[HSE06] MgZnSe₂ (P4̄m2), phosphorus interstitial defect, ordered phase of the alloy (remark: a lower state may be missing; this method missed its lab check): lowest stable charge state q = -1 e
[DLPNO-CCSD(T)/CBS//B3LYP-D4 plus ωB97M-V/SMD solvation] hydrolytic cleavage of the silicon–oxygen bond of the SiGe model compound SiH₂(GeH₃)-OH by H₃O⁺ in aqueous acid, 3 additional explicit H₂O, etchant at 1 mol L⁻¹, associative reaction path (remark: this method missed its lab check; in ωB97M-V/SMD it lies below a neighboring minimum, so is no barrier from that side; probably too high, as the hydronium must stay beside the bond): G_rel of the Si–O bond-forming, H-transfer transition state TS1 (25 °C, zero at separated reactants) = 48.6 kJ/mol, G(TS2) − G(separated reactants) for Si–O bond breaking with H transfer at 25 °C = 51.0 kJ/mol
[HSE06 on r2SCAN geometries] amorphous In₂O₃ (a-In₂O₃), O atom (bonded to 4 In; 3.67 Å from the defect) at interstitial H (charge +1; as a hydroxyl; nearest metals In at 2.6 Å, In at 2.6 Å, In at 2.6 Å, In at 2.7 Å and In at 2.8 Å) (remark: such values missed their lab check; a learned potential made the glass): ¹⁷O C_Q = -2.00 MHz
[HSE06] 4H-SiC (P63mc), Al on Si's site next to O on C's site, in its lowest form at each charge (remark: not checked against measurements): min eig(P_ij), elastic dipole tensor, q = -1, E_F − E_VBM = 0 (positive for expansion) = -0.2 eV, P_2 (principal elastic dipole components ordered P_1 ≤ P_2 ≤ P_3, positive = expansive), q = -1, E_F = E_VBM = 5.2 eV, largest elastic dipole eigenvalue at charge -1, Fermi energy at the valence-band maximum (positive if the lattice expands) = 19.5 eV
[transition-state theory on r2SCAN+rVV10] isolated Ta adatom on Cu(100) under 3% biaxial compressive strain (remark: not checked against measurements; functionals disagree on its spin): hopping rate per path in the easiest direction at 25 °C = 10 s⁻¹, hopping rate per path in the easiest direction at 100 °C = 2000 s⁻¹, hopping rate per path in the easiest direction at 250 °C = 840000 s⁻¹, hopping rate per path in the easiest direction at 400 °C = 2.4e+07 s⁻¹
[PBEsol on rescaled r2SCAN geometries] HfN (Fm-3m), free-standing 1.75 nm thick (110) film, 11 atomic layers, 300 K, current along [001] (remark: not checked against measurements): width-normalised ballistic conductance for a chemical potential shift of -0.2 eV = 18.2 G₀/nm, width-normalised ballistic conductance for a chemical potential shift of -0.1 eV = 19.4 G₀/nm, width-normalised ballistic conductance for a chemical potential shift of +0.1 eV = 19.9 G₀/nm, width-normalised ballistic conductance for a chemical potential shift of +0.2 eV = 20.1 G₀/nm
[PBEsol on HSE06 geometries] wurtzite AlN (P63mc), W on Al's site, charge +2, spin 1/2, about Cs symmetry, nucleus: W with 4 N at 1.90 to 1.96 Å, part of the defect and with the most spin (remark: transition-metal guests' couplings missed their lab check; the orbital term is left out, and may be large; the isotropic part lacks core polarization): axial hyperfine parameter b for ¹⁸³W (with A∥ = a + 2b) = 26.7 MHz
[r2SCAN on HSE06 geometries] B1 MgO, cobalt substituting for magnesium, charge 0, spin 3/2, about D2h symmetry, nucleus: Co with 6 O at 2.12 to 2.13 Å, part of the defect and with the most spin: Voronoi spin population of the atom = 2.657 electrons
[rev-vdW-DF2//r2SCAN+rVV10] GaN(101̄0) surface with one NH₂ on every surface Ga atom and one H on every surface N atom, etch step *Ga + *NH + HF(g) + NH3(g) → *Ga-F + *NH-H + NH3(g) (HF splitting its H-F bond over Ga and NH, with NH3 as the proton's relay), 0.99 nm² surface cell (remark: not checked against measurements; a barrierless path may exist; a higher saddle may lie on the way; other bonds change too; the saddle covers only a later part of the step; the saddle covers only part of the step): reverse barrier height (from an intermediate state) = 0.63 eV
[LDA on r2SCAN+rVV10 geometries] short-circuited Ru(0001)/Pca2_1-HfO₂(111)/Ru(0001) heterostructure, 6 cation planes thick, hcp Ru strained to fit the film, abrupt single-domain model, polarization counted from cubic fluorite, with 1/2 H added for each outermost cation at its top interface (remark: not checked against measurements; such voltages were far off in lab checks, mostly with the wrong sign): top-minus-bottom electron barrier asymmetry at D = 0, expressed as a voltage = 0.00 V
[RPBE//rev-vdW-DF2] dissociation of adsorbed SiCl₄ into adsorbed SiCl₃ and Cl on the Si-terminated C54-TiSi₂(111) surface precovered with 3.7 N(CH₃)₂/nm², surface cell area 1.36 nm² (remark: the barrier may be too high, as the path starts above the reactants' lowest state): energy of the activated complex relative to the reactant in the gas phase = 2.36 eV, transition-state energy relative to that on the clean surface, both referenced to the gas phase = 1.24 eV
[HSE06] Hf-site Mg near the a-HfO₂/a-SiO₂ interface, at a depth of 0.2 Å in amorphous SiO₂ from interface 2, 7-fold coordinated by O (remark: one site in one model; includes a wider rearrangement of the stack; involves a charge at which the stack's own anions bond to each other; not converged with the cell's size; this method missed its lab check; includes rebonding): ΔQ (0/-2) = 21.5 amu^½ Å
[TASK] extra O atom at an interstitial site near the amorphous HfO₂/amorphous In₂O₃ interface, distance to interface 2 = 5.0 Å, in a-In₂O₃, local coordination 2 In + 1 O at q = +2, 3 In at q = -2 (remark: one site in one model; a metastable level in HSE06; the glass itself may hold the carrier; the defect moves or rebonds away from this site; its depth differs with its charge; the same calculation in HSE06 missed its lab check): thermodynamic charge-state transition energy (+2/+1) measured from the valence band top of amorphous In₂O₃ = 0.90 eV
[HSE06 ΔSCF] SiO2 on Si(001) under 1.5% biaxial compression, Si atom (bonded to 4 Si at 2.34 to 2.58 Å; 2.1 Å from the defect's centre; 6.3 Å into the Si from the interface) at a Si vacancy (charge -1; spin moment 1 μB; 7.7 Å into the Si from the interface) in a stack (remark: atoms' shifts narrowly missed their lab check; one small model of the interface; the mean of any spin-split line; the frozen core made Si's shifts 12% too large in test molecules; not converged with the cell's size): BE(Si 2p) − mean BE(Si 2p inside defect-free Si) = -0.67 eV
[RPBE//r2SCAN+rVV10] β-ZrF₄(100) surface, ligand transfer F* + CH3COCl → Cl* + CH3COF, which hands Cl to a top Zr atom (originally bonded to 6 F), 1.54 nm² surface cell (remark: r2SCAN+rVV10 missed its lab check on barriers; a higher saddle may lie on the way; a lower path may exist): reaction barrier with respect to the adsorbed reactant = 0.74 eV, transition-state energy vs. reactants at infinite separation = 0.76 eV, E_a,rev (from the adsorbed products) = 0.03 eV, overall activation energy with desorption included, taken as the largest climb from any state to a later one = 0.76 eV
[r²SCAN] NbAs (I4₁md), cleavage along the (001) plane, NbAs-type, cleaved between atomic layers 1.97 Å apart to give Nb- and As-terminated surfaces (remark: r2SCAN probably overstates the clean faces' magnetism): traction at a rigid opening displacement of 0.15 Å = 14.7 GPa, traction at a rigid opening displacement of 0.3 Å = 23.7 GPa, traction at a rigid opening displacement of 0.45 Å = 28.2 GPa, traction at a rigid opening displacement of 0.6 Å = 29.2 GPa, traction at a rigid opening displacement of 0.8 Å = 27.5 GPa, traction at a rigid opening displacement of 1.05 Å = 21.9 GPa
[r2SCAN+rVV10] gadolinium-doped HfO₂ in the polar Pca2_1 phase, Gd on 12.5% of cation sites with compensating V_O on 3.12% of O sites, in-plane cell vectors of the polar phase's (001) plane scaled by +2% biaxial strain, own orientation of lowest energy, one special quasi-random Hf₂₈Gd₄O₆₂ cell: unit-cell volume per cation site = 34.69 Å³, mean in-plane stress (tensile positive) = 4.9 GPa
[RPBE] threefold-coordinated Ge atom with one dangling bond and three Ge neighbours, near the interface between GeO₂ and Ge(001), 1.5 Å into the Ge from interface 2, total charge 0, reaction: Ge• + HF → Ge-F + H (remark: one path at one site in one model; the released atom ends up bonded, not free; not checked against measurements): energy of the reaction-path starting point relative to the neutral dangling bond and HF at infinite separation = 0.31 eV, transition-state energy relative to the isolated neutral dangling bond and gas-phase HF = 1.72 eV, energy of the final state with respect to the neutral dangling bond plus free HF = 1.40 eV
[HSE06] theta-Al₂O₃ (C2/m), magnesium substituting for aluminum adjacent to an aluminum-site vacancy, charge -1, spin 3/2, on the Al site with 4 O at a mean 1.77 Å and the Al site with 6 O at a mean 1.93 Å, about Cs symmetry, nucleus: O with 3 Al at 1.89 to 1.91 Å and 1 O at 2.17 Å, 5.57 Å from the atom with the most spin (remark: the ground state is unsure): smallest-magnitude principal value of the ¹⁷O hyperfine tensor = 18.8 MHz, ¹⁷O HFC principal value A_ii (second largest in magnitude) = 19.0 MHz, principal component of A(¹⁷O) with the largest absolute value = -70.0 MHz, core contribution to the ¹⁷O Fermi contact term = 25.1 MHz
[harmonic transition-state theory on RPBE//rev-vdW-DF2] elementary step W(CH₃)₆* → W(CH₃)₅* + CH₃* on the Si-terminated tetragonal WSi₂(112) slab bearing 4.8 I per nm², surface cell area 1.24 nm² (remark: the barrier may be too high, as the path starts above the reactants' lowest state; the surface itself rearranges; the layer rearranges into a higher form than its reference, and a lower one may exist; the path may rise further; only an estimate, as no saddle converged; may be too fast, as any rise to the separated fragments isn't counted; the reactant is unbound in this method, so this means little): log10(k_1/s⁻¹), forward step, T = 200 °C = -9.3, log10(k_1/s⁻¹), forward step, T = 300 °C = -5.6, log10(k_1/s⁻¹), forward step, T = 400 °C = -3.0
[PBEsol on r2SCAN geometries] Pd₂Si (P6̄2m), platinum diffusion via vacancies, Pd-site substitutional–vacancy pair, vacancy also on the Pd site (remark: not checked against measurements; activation energies built on it missed their lab check): migration energy along [001] = 1.32 eV, upper bound on the migration barrier for three-dimensional diffusion = 1.49 eV, highest transition-state energy among the impurity hops, referenced to the ground-state impurity–vacancy complex = 1.06 eV
[r2SCAN on HSE06 geometries] monoclinic HfO2 (P21/c), C on O's site next to Ti on Hf's site, charge -1, spin 1/2, on the O site with 4 Hf at a mean 2.20 Å, about C1 symmetry, nucleus: Hf with 6 O at 2.03 to 2.28 Å and 1 C at 2.25 Å, 2.25 Å from the atom with the most spin (remark: hardly checked against measurements for such a metal; this charge is never the stable one; the isotropic part lacks core polarization): Hf-177 isotropic HFCC = 25.4 MHz, ¹⁷⁷Hf dipolar HFC A_dip (A∥ = A_iso + 2A_dip) = 4.28 MHz
[r²SCAN] diamond cubic Si, aluminum substitutional adjacent to a nitrogen substitutional, N↑ − N↓ equivalent to 0 μB at q = 0 and 1 μB at q = -1 (remark: such values missed their lab check): PL FWHM (0 K, hole capture, initial charge -1) = 0.08 eV
[rev-vdW-DF2] adsorbate-free Ni(111) surface, ordered monolayer of the alkyne C20H38 (R-C≡CH → RCC* + ½ H2, R = octadecyl), packing density 5.5 molecules/nm², 2 per supercell (remark: this kind of calculation missed its lab check; such changes were mostly too negative): work function difference (coated minus uncoated) = -1.52 eV
[ωB97X-D3(BJ)] the transition state of the gas-phase protolysis PtF6 + HI → PtF5I + HF, triplet path, step 2 of 2: sum of atomic spin populations over the first reactant = 0.48
[r2SCAN+rVV10 on rev-vdW-DF2 geometries] adsorbate-free Co(0001) surface, ordered monolayer of the phosphonic acid C7H9O3P (R-PO(OH)2 → RPO3H* + ½ H2, R = benzyl), packing density 3.81 molecules/nm², 2 per supercell (remark: not checked against measurements): average reaction energy per adsorbate (uncoated surface and gas as reference, negative = favourable) = -2.28 eV, Φ_bare = 5.12 eV
[LAK on r2SCAN geometries] amorphous multicomponent oxide with In, Ga and Zn cations in a mole ratio of 2:1:3, O atom (bonded to 2 In and 2 Zn; 3.59 Å from the defect) at interstitial H (charge -1; as H on metal; nearest metals Zn at 1.9 Å, In at 1.9 Å, Zn at 2.1 Å, Zn at 2.2 Å and In at 3.4 Å) (remark: such values missed their lab check; a learned potential made the glass; usually not the lowest form at this charge; includes a lasting rearrangement of the glass): ¹⁷O C_Q = 3.04 MHz
[r2SCAN+rVV10] a shorted capacitor of polar (Pca21) Hf0.5Zr0.5O2 (001) between Ti(0001) electrodes, 8 cation planes thick, ordered alloy, hcp Ti strained to fit the film, abrupt single-domain model, polarization counted from cubic fluorite, polarized from bottom to top, with one O moved from the film's outermost layer into the electrode at the top interface, one per 79 Å², neutral cell, planes counted from the interface that the polarization points away from (remark: not checked against measurements; the film became distorted at an interface): DOS at the Fermi level in cation layer 7 = 0.068 per eV per cation, DOS at the Fermi level in cation layer 8 = 0.24 per eV per cation
[rev-vdW-DF2] solid Fe(C17H23)2 (C17H23 has SMILES CC(C)(C)c1c[c-](C(C)(C)C)c2ccccc12), molecular solid, P21/c, 4 f.u. per primitive cell: density = 1.238 g/cm3, lattice parameter along the unique axis = 9.589 Å
[HSE06] beta-Si₃N₄, bismuth substituting for silicon, charge -2, spin 1/2, about Cs symmetry, nucleus: Si with 4 N at 1.67 to 1.77 Å, 2.92 Å from the atom with the most spin, mean of 2 alike: Voronoi spin population of the atom = 0.022 electrons, PAW-sphere s spin population of the atom = 0.001 electrons, integrated p spin density inside the atomic PAW sphere = 0.001 electrons, d contribution to the site's PAW-sphere spin magnetisation = 0.004 electrons
[LAK on r2SCAN geometries] amorphous multicomponent oxide with In, Ga and Zn cations in a mole ratio of 3:1:1, O atom (of a hydroxyl; neighbours Ga at 1.93 Å (which has 3 O), In at 2.27 Å (6 O), Zn at 2.28 Å (5 O); H at 1.004 Å; 1.0 Å from the defect) at interstitial H (charge -1; as a hydroxyl; nearest metals Zn at 2.5 Å, In at 2.6 Å, In at 2.6 Å, Ga at 2.6 Å and In at 2.9 Å) (remark: such values missed their lab check; a learned potential made the glass; metals trap two of the electrons, and in HSE06 such forms are almost never as stable as charge +1; includes a lasting rearrangement of the glass): ¹⁷O C_Q = -4.33 MHz, EFG asymmetry parameter η = 0.53
[r2SCAN-D4//ωB97X-D3(BJ)] gas-phase ligand-exchange reaction RuOF₄ + SiCl₄ → RuOClF₃ + SiCl₃F (remark: not checked against measurements): enthalpy of activation at 298 K (singlet pathway, from separated reactants) = 47.7 kJ/mol